{"formula": "Ga₃AsSb₂", "sg": "Imm2, No. 44", "xc": "revPBE+D3(BJ)", "remark": "doubtful: the gap is so narrow that the bands may be crossed or inverted", "computed minimum direct band gap [eV]": 0.101}
{"formula": "Mo₂WSi₆", "sg": "C222, No. 21", "case": "(010)-plane biaxial strain: +3%", "xc": "PBE0", "computed minimum direct band gap [eV]": 1.683}
{"formula": "MgScGaO4", "sg": "R3m", "xc": "GW (G₀W₀@PBE)", "computed minimum direct band gap [eV]": 4.841}
{"formula": "SrZrO3", "sg": "R3m", "xc": "DFT-HSE06", "computed minimum direct band gap [eV]": 5.447}
{"formula": "GeSiO4", "sg": "Cc", "case": "+1.6% biaxial strain in the (001) plane", "xc": "PBE0@PBE", "computed minimum direct band gap [eV]": 6.771}
{"formula": "ordered Ge₀.₅Si₀.₅C", "sg": "P6₃mc, No. 186", "xc": "PBEsol0", "computed minimum direct band gap [eV]": 5.382}
{"formula": "beta-Si₃N₄", "case": "initial symmetry P63/m", "xc": "GFN1-xTB (tight binding)", "computed minimum direct band gap [eV]": 5.208, "observed": "Si3N4 (γ, spinel, Fd-3m): band gap = 5.05 eV (direct)"}
{"formula": "In2GaAlO6", "sg": "R3", "case": "+0.8% biaxial strain in the (0001) plane", "xc": "WC", "computed minimum direct band gap [eV]": 1.856}
{"formula": "ZrSSe", "case": "two-dimensional structure", "xc": "HSE06@PBE", "computed minimum direct band gap [eV]": 2.314}
{"formula": "ordered Sn₀.₅Ge₀.₅Se", "sg": "Cmc2₁, No. 36", "xc": "DFT (LDA)", "computed minimum direct band gap [eV]": 0.314}
{"formula": "Ca₃SiS", "sg": "Imma, No. 74", "xc": "DFT-HSE06", "computed minimum direct band gap [eV]": 1.092}
{"formula": "ordered In₀.₅Ga₀.₅S", "sg": "R3m, No. 160", "xc": "HSE06@PBE", "computed minimum direct band gap [eV]": 1.649}